Simulation summary

1. CoVO4 in Imma: r2SCAN+U V/N 9.4 A^3/atom
2. trigonal Cd3I5 in P3m1: a fit to the RPA's screening (on r2SCAN's bands) range-separation parameter μ 1.17 Å⁻¹
3. Cs3MgI5 in I4/mcm, (100) surface: r2SCAN+rVV10 ionization potential 5.44 eV
4. orthorhombic AgF2(100) surface: r2SCAN+rVV10 surface energy σ 0.38 J/m²
5. monoclinic SrBe4O5 in C2: HSE06 hybrid DFT calculated direct gap Eg^dir 6.19 eV
6. Ta2NiPt3 in Pmm2: r2SCAN meta-GGA theoretical density 18.39 g/cm3, decomposition energy (negative if stable) 25 meV per atom, atomisation energy per atom 6.94 eV/atom, N(EF) 0.55 per eV per atom
7. rhombohedral Li3Ta6W2Ir8Al5Sn3 in R3m: r2SCAN meta-GGA shear modulus 95 GPa, E 247 GPa
8. CrB-type HfNi, double counting: fixed, kelvin: 600, wavelength: 633: r2SCAN+DMFT at 600 K with a fixed double counting, paramagnetic, from the conductivity under 0.5 eV ħω_p (DMFT, σ(ω) integrated from 0 to 0.5 eV) 4.37 eV